First-principles data

self-supporting (110)-cut sheet of orthorhombic HfO$_{2}$ (polar space group Pmn2_1, No. 31) made up of 5 layers of cations, hkl in the 3.4 × 5.1 × 3.8 Å cell setting, O → 2 F substitution at a coverage of 2 per 47 Å² on each surface by PBEsol on r²SCAN+rVV10 geometries (remark: not checked against measurements) => surface energy (mean of both faces, relative to the crystal and free HF and H2O at 0 K) -0.14 J/m², energy relative to the bulk monoclinic (P21/c) phase and free HF and H2O at 0 K 73.2 meV per cation, energy of the crystal that it was cut from relative to the bulk monoclinic (P21/c) phase 115.1 meV per cation, energy change from the bare film (per O replaced by 2 F, taking up HF and giving off H2O, negative if favorable) -2.155 eV, magnitude of the difference between its faces' vacuum levels 0.00 eV